Calculated properties

a mean-field microkinetic model on optB88-vdW//rev-vdW-DF2 (worse than guessing on published processes) run on thermal atomic layer deposition of rhodium on Rh(100) from (1,3-butadiene)(cyclopentadienyl)rhodium with O₃ as the first co-reactant and H₂ as the second, doses: 10 Pa for 2 s then 100 Pa for 10 s then 100 Pa for 10 s, with 5 s purges (remark: this model missed its lab check; the precursor already loosens a ligand as it lands; the model has no sink for the precursor's carbon, so any that stays limits growth; saturation is unsure, as dense layers rebuild the surface; self-limited growth) finished: net Rh growth per cycle (200 °C) = 3.3 atoms/nm², net Rh growth per cycle (300 °C) = 2.2 atoms/nm², net Rh growth per cycle (400 °C) = 1.8 atoms/nm²